HISS run on In3SbSe2 [I4/mmm], neutral indium on the selenium site, 30-atom cell finished: average DOS within approximately ±0.4 eV of the Fermi level = 0.224 states/eV per atom
r²SCAN+SOC run on Sc2ZrIr9 [P4/mmm], neutral Ir vacancy (site 1 of 4), 24-atom cell finished: average DOS within approximately ±0.4 eV of the Fermi level = 0.873 states/eV per atom
r2SCAN run on WTi2SiC4 [P3m1], substitutional chromium on the tungsten site, 1 in 4 (remark: doubtful: the average over energy may be far from the value at the Fermi level itself, and can even change the other way) finished: average DOS within approximately ±0.4 eV of the Fermi level = 0.246 states/eV per atom, spin polarisation in the vicinity of the Fermi level = -7.76 %
HSE06 run on Sn2GeTe4 [P-1], substitutional antimony on the tin site, 1 in 10 finished: average DOS within approximately ±0.4 eV of the Fermi level = 0.311 states/eV per atom
HSE06 run on Mo2W3Al [Cm] finished: average DOS within approximately ±0.4 eV of the Fermi level = 0.392 states/eV per atom, G_VRH = 135.6 GPa, polycrystalline Young's modulus (Hill) = 347.6 GPa, highest Γ-point phonon frequency of the simulation cell = 333.0 cm-1, ν_H = 0.281, speed of sound (longitudinal, polycrystalline) = 5.691 km s⁻¹
optB88-vdW run on Ca5Ag [C2/m], neutral Ca vacancy (12-fold site), 36-atom cell finished: average DOS within approximately ±0.4 eV of the Fermi level = 1.066 states/eV per atom
mBEEF run on Ti3NbN4 [Pm-3m], substitutional zirconium on the titanium site, 1 in 12 finished: average DOS within approximately ±0.4 eV of the Fermi level = 0.430 states/eV per atom
r²SCAN-L run on AlB2-type titanium diboride, substitutional rhodium on the titanium site, 1 in 8 finished: average DOS within approximately ±0.4 eV of the Fermi level = 0.238 states/eV per atom